Compound; System; Functional; Remark; Result
the reaction RuCl2(CO)3* + Al* → RuCl(CO)3* + AlCl* on Ru(0001) precovered with 13.2 Al per nm²; 1.59 nm² cell; harmonic transition-state theory on r²SCAN+rVV10//rev-vdW-DF2; "the same calculation in rev-vdW-DF2 missed its lab check on clean surfaces' barriers; an adsorbed state may be short-lived; it may split as it lands; the surface itself rearranges; the search may have missed a lower arrangement of the layer; only an estimate, as no saddle converged; may be too fast, as any rise to the separated fragments isn't counted"; "log10 of the forward rate constant in s⁻¹ (200 °C, per site at unit coverages) 10.0; log10 of the forward rate constant in s⁻¹ (300 °C, per site at unit coverages) 10.6; log10 of the forward rate constant in s⁻¹ (400 °C, per site at unit coverages) 11.1"
reaction Ir(CH2CHCHCH2)(Cp)* → Ir(cyclo[CCHCHCHCH])(CH2CHCHCH2)* + H* on Ir(111) precovered with 1.9 (Cp) per nm²; A = 1.61 nm²; harmonic transition-state theory on optB88-vdW//rev-vdW-DF2; "the same calculation in rev-vdW-DF2 missed its lab check on clean surfaces' barriers; the layer has a lower arrangement that the search missed; may be too fast, as any rise to the separated fragments isn't counted"; "log10 of the forward rate constant in s⁻¹ (200 °C) 9.6; log10 of the forward rate constant in s⁻¹ (300 °C) 10.2; log10 of the forward rate constant in s⁻¹ (400 °C) 10.6"
the reaction CCC* → C2* + C* on Al/Cu-terminated θ-CuAl2(101); -; harmonic transition-state theory on RPBE//rev-vdW-DF2; the surface itself rearranges; "log10 of the forward rate constant in s⁻¹ (200 °C) -3.0; log10 of the forward rate constant in s⁻¹ (300 °C) -0.2; log10 of the forward rate constant in s⁻¹ (400 °C) 1.8; log10 of the backward rate constant in s⁻¹ (300 °C, per site at unit coverages) 5.7"
the reaction (CH3)2NNH2* → CH3N(CH2)NH2* + H* on Rh(111) precovered with 1.3 hfac per nm²; 1.57 nm² cell, hfac: hexafluoroacetylacetonate; harmonic transition-state theory on rev-vdW-DF2; "this method missed its lab check on clean surfaces' barriers; may be too fast, as any rise to the separated fragments isn't counted"; "log10 of the forward rate constant in s⁻¹ (200 °C) 6.8; log10 of the forward rate constant in s⁻¹ (300 °C) 7.8; log10 of the forward rate constant in s⁻¹ (400 °C) 8.5"
SiH₄* + Cl* → SiH₃* + HCl* step on Si-terminated MoSi₂(112) (tetragonal phase) at 8.1 nm⁻² Cl precoverage; A = 1.24 nm²; harmonic transition-state theory on optB88-vdW//rev-vdW-DF2; "the same calculation in rev-vdW-DF2 missed its lab check on clean surfaces' barriers; the surface itself rearranges; the layer has a lower arrangement that the search missed; the barrier may be too high, as the path starts above the reactants' lowest state; the layer rearranges into a higher form than its reference, and a lower one may exist; may include a further rebuilding of the surface"; "log10 of the forward rate constant in s⁻¹ (200 °C, per site at unit coverages) -10.2; log10 of the forward rate constant in s⁻¹ (300 °C, per site at unit coverages) -6.4; log10 of the forward rate constant in s⁻¹ (400 °C, per site at unit coverages) -3.7"
breakdown of Mo(PF₃)₆* into Mo(PF₃)₅* and PF₃* on an Mo(110) surface carrying a preadsorbed O layer of 6.8 atoms per nm²; A = 1.75 nm²; harmonic transition-state theory on r²SCAN+rVV10//rev-vdW-DF2; the same calculation in rev-vdW-DF2 missed its lab check on clean surfaces' barriers; "log10 of the forward rate constant in s⁻¹ (200 °C) -2.5; log10 of the forward rate constant in s⁻¹ (300 °C) 0.4; log10 of the forward rate constant in s⁻¹ (400 °C) 2.4; log10 of the reaction probability per collision from the gas (300 °C, if the layer doesn't block it) -10.4"
reaction iPr-amd* → CH3CH(CH3)NCCH3* + CH3CH(CH3)N* on Al-terminated Ni2Al3(10-11); iPr-amd: N,N'-diisopropylacetamidinate; harmonic transition-state theory on rev-vdW-DF2; this method missed its lab check on barriers; "log10 of the forward rate constant in s⁻¹ (200 °C) 7.3; log10 of the forward rate constant in s⁻¹ (300 °C) 8.2; log10 of the forward rate constant in s⁻¹ (400 °C) 8.8; log10 of the backward rate constant in s⁻¹ (300 °C, per site at unit coverages) 0.3"
reaction Ni(dmap)2* → Ni(CH3N(CH3)CH2C(CH3)O)(dmap)* + H* on Al/Ni-terminated NiAl(110) precovered with 1.2 dmap per nm²; 1.64 nm² cell, dmap: 1-dimethylamino-2-propoxide; harmonic transition-state theory on r²SCAN+rVV10//rev-vdW-DF2; "the same calculation in rev-vdW-DF2 missed its lab check on clean surfaces' barriers; the layer has a lower arrangement that the search missed; the search may have missed a lower arrangement of the layer; may be too fast, as any rise to the separated fragments isn't counted"; "log10 of the forward rate constant in s⁻¹ (200 °C) 1.4; log10 of the forward rate constant in s⁻¹ (300 °C) 3.6; log10 of the forward rate constant in s⁻¹ (400 °C) 5.1"